Calculated properties

DFT-r2SCAN gives the (0001) surface of Mg2PI (space group P-3m1) a VBM depth below vacuum of 6.16 eV.

DFT-r2SCAN gives the (011) facet of CuV₂O₆ (copper metavanadate) (space group P2₁/c, No. 14) a VBM depth below vacuum of 7.27 eV.

DFT-r2SCAN predicts that Ba₁₀As₂Se₇(10-1) (space group P2₁/c, No. 14) has a VBM depth below vacuum of 3.13 eV.

DFT-r2SCAN predicts that the (0001) surface of PbSb2O6 (space group P-31m) has a VBM depth below vacuum of 5.95 eV.

DFT-r2SCAN gives the (101) surface of Sr2TiGeO6 (space group P4/mmm) a VBM depth below vacuum of 5.50 eV.

DFT-r2SCAN gives α-silver gallium oxide(01-12) (space group R-3m, No. 166) a VBM depth below vacuum of 5.49 eV.

DFT-r2SCAN gives KSbO₂(010) (space group C2/c, No. 15) a VBM depth below vacuum of 4.02 eV.

r2SCAN+rVV10 gives the (0001) facet of BaO (barium oxide) (space group P6₃/mmc, No. 194) a VBM depth below vacuum of 3.16 eV. In the lab, BaO (Fm-3m) shows an ionisation energy of 5 eV (photoemission threshold).

DFT-r2SCAN predicts that Sn₆Cu₃Ir₈Zr₇Sc₃Li₄Sb₄(10-1) (space group P2, No. 3) has a VBM depth below vacuum of 3.71 eV.

DFT-r2SCAN predicts that BeGeP₂(110) (space group I-42d, No. 122) has a VBM depth below vacuum of 5.64 eV.

DFT-r2SCAN predicts that the (11-20) surface of Zn4Se3S (space group R3m) has a VBM depth below vacuum of 6.03 eV.

DFT-r2SCAN predicts that the (130) surface of BaTbCuSeS2 (space group Cmcm) (remark: 4f levels left out) has a VBM depth below vacuum of 4.06 eV.

DFT-r2SCAN predicts that Mg₂SeF₂(116) (space group I4₁/amd, No. 141) has a VBM depth below vacuum of 6.58 eV.

DFT-r2SCAN predicts that ordered In₀.₂₅Al₀.₇₅N(010) (space group Cm, No. 8) has a VBM depth below vacuum of 5.59 eV.

DFT-r2SCAN gives the (001) surface of TlScHfSe4 (space group Pnma) a VBM depth below vacuum of 5.49 eV.

DFT-r2SCAN predicts that the (10-10) facet of gold gallium oxide (AuGaO₂) (space group P6₃/mmc, No. 194) has a VBM depth below vacuum of 5.06 eV.

DFT-r2SCAN gives the (0001) surface of ZnPt3O7 (space group R-3) a VBM depth below vacuum of 6.72 eV.

DFT-r2SCAN gives the (100) facet of silver titanium tantalum oxide (AgTiTaO₅) (space group C2/m, No. 12) a VBM depth below vacuum of 5.78 eV.

r2SCAN+rVV10 predicts that 1T-titanium disulfide(0001) has a VBM depth below vacuum of 6.09 eV.

DFT-r2SCAN gives the (310) facet of thallium gallium nitride (TlGa₂N₃) (space group Cmc2₁, No. 36) a VBM depth below vacuum of 5.64 eV.

DFT-r2SCAN gives MgAc₂GeO₆(110) (space group Cmc2₁, No. 36) a VBM depth below vacuum of 5.42 eV.

r2SCAN+U+rVV10 predicts that the (110) surface of CuAl2O4 (space group I41/amd) has a VBM depth below vacuum of 6.19 eV.

r2SCAN+U+rVV10 gives the (100) surface of Cu3O2(O2) (space group C2/c) a VBM depth below vacuum of 8.50 eV.

DFT-r2SCAN gives the (110) facet of lead titanium oxide (Pb₂TiO₄) (space group P4₂/mbc, No. 135) a VBM depth below vacuum of 4.61 eV.

DFT-r2SCAN gives TaCu₅La₂Ba₄O₁₄(100) (space group P4/mbm, No. 127) a VBM depth below vacuum of 4.88 eV.

r2SCAN+rVV10 predicts that the (100) surface of K3SbS3 (space group P213) has a VBM depth below vacuum of 4.22 eV.

DFT-r2SCAN gives the (110) facet of MgTa₂O₆ (magnesium tantalate) (space group P4₂/mnm, No. 136) a VBM depth below vacuum of 7.95 eV.

r2SCAN+rVV10 gives the (100) facet of SnS₂ (tin disulfide) (space group Pnma, No. 62) a VBM depth below vacuum of 6.74 eV. In experiments on SnS2 (P-3m1), the ionisation energy is 6.44 eV (single crystal, 300 K, slight surface contamination, possible band bending, XPS).

DFT-r2SCAN gives the (001) facet of K₂Ge₂O₅ (potassium digermanate) (space group P2₁/c, No. 14) a VBM depth below vacuum of 4.40 eV.

r2SCAN+U predicts that the (001) surface of Ruddlesden-Popper Sr3Fe2O6 (space group I4/mmm) has a VBM depth below vacuum of 4.22 eV.

DFT-r2SCAN gives InB₃P₄(100) (space group I-42m, No. 121) a VBM depth below vacuum of 5.48 eV.

DFT-r2SCAN gives TaAlPbBaO₆(110) (space group F-43m, No. 216) a VBM depth below vacuum of 6.40 eV.